Computed values

Crystal; Symmetry; Method; Result
Fe2RhAu; P4/mmm, no. 123; r²SCAN; "minimum Fe–Au interatomic distance 2.69 angstrom; minimum Fe–Rh interatomic distance 2.69 angstrom"
EuGaN; P4/nmm; r²SCAN; "minimum Ga–N interatomic distance 1.91 angstrom; minimum Eu–N interatomic distance 2.45 angstrom"
Sc6Mg3O; R-3m, no. 166; r²SCAN; "minimum Sc–O interatomic distance 2.23 angstrom; dNN(Mg–Mg) 3.16 angstrom"
MgAl2O4; R3m; r²SCAN; "minimum Al–O interatomic distance 1.81 angstrom; minimum Mg–O interatomic distance 1.91 angstrom"
Rh4Al21; Cmce; r²SCAN; minimum Rh–Al interatomic distance 2.42 angstrom
Mn2Ge; Pnma, no. 62; r²SCAN; minimum Mn–Ge interatomic distance 2.48 angstrom
CuSbOTe; Pbcm, no. 57; r²SCAN; "minimum Sb–O interatomic distance 2.10 angstrom; minimum Cu–Te interatomic distance 2.59 angstrom"
TaPd2Pt; I-4m2, no. 119; r²SCAN; "minimum Pd–Pt interatomic distance 2.78 angstrom; minimum Ta–Pd interatomic distance 2.78 angstrom"